Crystal; Space group; System; Method; Remark; Result
Li17CoO18; Cm; close pair; r²SCAN; -; "net spin moment of the cell 4 μB; largest spin moment on one atom 1.759 μB"
SrCu₂O₄; I4₁/a, #88; Pt-on-Cu substitution (Pt_Cu), site fraction 1/8; GGA-PBEsol; -; "net spin moment of the cell 1 μB; largest spin moment on one atom 0.362 μB"
In₂PAs; P3m1, #156; neutral P-site vacancy (V_P), simulation box of 36 atoms; BLYP; doubtful; "net spin moment of the cell 0.206 μB; largest spin moment on one atom 0.015 μB"
B2PSb; R3m; neutral Sb vacancy (site 1 of 2), 32-atom cell; PBEsol+SOC; -; "net spin moment of the cell 0.998 μB; largest spin moment on one atom 0.268 μB; largest orbital moment on one atom, in size 0.000 μB"
Tl₃OAt; P6₃/mmc, #194; neutral At-site vacancy (V_At), simulation box of 30 atoms; r²SCAN; doubtful; "net spin moment of the cell 0.401 μB; largest spin moment on one atom 0.007 μB"
orthorhombic InS; Pnnm; Cr substituting for S, 1 in 16; SCAN+rVV10; -; "net spin moment of the cell 4.002 μB; largest spin moment on one atom 3.889 μB"
Ba₂MgSeO₆; Fm-3m, #225; neutral H interstitial defect (Hᵢ), simulation box of 40 atoms; HLE17; -; "net spin moment of the cell 1 μB; largest spin moment on one atom 0.170 μB"
NpOS; P4/nmm, #129; As-on-S substitution (As_S), site fraction 1/8; HSE12s; -; "net spin moment of the cell 23.03 μB; largest spin moment on one atom 2.812 μB"
wurtzite-derived manganese germanium nitride; -; Sb-on-Ge substitution (Sb_Ge), site fraction 1/8; HSE; -; "net spin moment of the cell 1 μB; largest spin moment on one atom 4.199 μB"
cubic perovskite thallium manganese trichloride; Pm-3m, #221; neutral Cl-site vacancy (V_Cl), simulation box of 30 atoms; r2SCAN+rVV10; doubtful; "net spin moment of the cell 0.111 μB; largest spin moment on one atom 4.462 μB"
CuAu-ordered CuAlSe2; P-4m2; Zn substituting for Cu, 1 in 8; rVV10; doubtful: the moment doesn't fit the electron count, so bands are partly filled on this k-mesh; "net spin moment of the cell 0.883 μB; largest spin moment on one atom 0.056 μB"
Sc4Al3N7; C2/m; neutral Al vacancy (site 2 of 2), 42-atom cell; r2SCAN+rVV10; doubtful: the moment doesn't fit the electron count, so bands are partly filled on this k-mesh; "net spin moment of the cell 1.468 μB; largest spin moment on one atom 0.247 μB"